Calculated properties

## gaseous W(CO)(N2), name: carbonyl(dinitrogen)tungsten
ωB97M-V//ωB97X-D3(BJ) results
remark: spin-contaminated
W 6s AO contribution to the excess-electron MO (optimized anion): 63 %
W 5d AO contribution to the excess-electron MO (optimized anion): 10 %
fraction of the relaxed anion's excess-electron orbital outside the occupied free-atom shells: 20 %
excess-electron orbital RMS radius (optimised anion): 2.1 Å